First-principles data

Compound; Space group; Case; Functional; Remark; Total reaction energy per atom removed [eV]
bulk AlF3; R-3c; etch reaction AlF3(s) + 3 Htfac(g) → Al(tfac)3(g) + 3 HF(g) (tfac = trifluoroacetylacetonate); HSE06-D3(BJ)//r2SCAN+rVV10; only r2SCAN+rVV10 has a lab check's verdict; 1.84
LaCl3(10-10); -; reaction La* + 3 Cl* + 2 SMe2(g) → La vacancy + LaCl3(SMe2)2(g) at a top La atom (originally bonded to 8 Cl), 1.96 nm² cell; r2SCAN+rVV10; not checked against measurements; 2.92
amorphous GaF3; -; reaction Ga* + 3 F* + 3 H(Me2amd)(g) → Ga vacancy + Ga(Me2amd)3(g) + 3 HF(g) (Me2amd = N,N'-dimethylacetamidinate) at a top Ga atom (originally bonded to 5 F), 1.39 nm² cell; HSE06-D3(BJ)//r2SCAN+rVV10; "r2SCAN+rVV10 missed its lab check on which materials etch; one site of one small amorphous model"; 2.74